First-principles data

DFT (PBEsol) gives a tetragonal SrAl4(100) slab in #139 (slab thickness = 8.8 Å) a mean distance to the closest neighbouring atom of 2.794 Å, a separation of the film's two opposite outermost atomic planes of 6.983 Å and a closest atom–atom distance of 2.610 Å.
DFT (PBE) predicts that an orthorhombic TiVSi4(110) slab in #22 (slab thickness = 8.1 Å) has a mean distance to the closest neighbouring atom of 2.471 Å, a separation of the film's two opposite outermost atomic planes of 7.104 Å and a closest atom–atom distance of 2.417 Å.
DFT (PBEsol) predicts that a rhombohedral CuCrSe2(11-20) slab in #160 (slab thickness = 7.4 Å) has a mean distance to the closest neighbouring atom of 2.368 Å, a separation of the film's two opposite outermost atomic planes of 5.937 Å and a closest atom–atom distance of 2.307 Å.
DFT (PBEsol) predicts that a (111) film of Rh (about 11 Å thick, with Au for the outermost Rh) has a mean distance to the closest neighbouring atom of 2.650 Å, an out-of-plane distance between the outermost atoms of 9.140 Å and a nearest-neighbour distance from a substitution site to the rest of the slab of 2.885 Å.
DFT (PBEsol) predicts that a tetragonal Al2MnCu(110) slab in #123 (slab thickness = 5.9 Å) has a mean distance to the closest neighbouring atom of 2.535 Å, a separation of the film's two opposite outermost atomic planes of 4.120 Å and a closest atom–atom distance of 2.529 Å.
DFT (PBEsol) gives a tetragonal PbBr2(100) slab in #136 (slab thickness = 10.6 Å) a mean distance to the closest neighbouring atom of 2.917 Å, a separation of the film's two opposite outermost atomic planes of 8.955 Å and a closest atom–atom distance of 2.880 Å.
DFT (PBE) gives the (010) surface of GdScSi2 in Amm2 (6.3 Å film) a mean distance to the closest neighbouring atom of 2.632 Å, a separation of the film's two opposite outermost atomic planes of 4.229 Å and a closest atom–atom distance of 2.386 Å.
DFT (PBE) predicts that a (010) film of PdSn (about 8 Å thick, with Ag for the outermost Pd) has a mean distance to the closest neighbouring atom of 2.737 Å, an out-of-plane distance between the outermost atoms of 6.354 Å and a nearest-neighbour distance from a substitution site to the rest of the slab of 2.795 Å.